Calculations on SnSi2GeO8 (C2) with DFT (LDA) (remark: doubtful: it includes the strain energy of another functional's geometry) yield an energy of mixing from SiGeO4 and SnSiO4 in the C2221 structure of -0.038 meV/atom.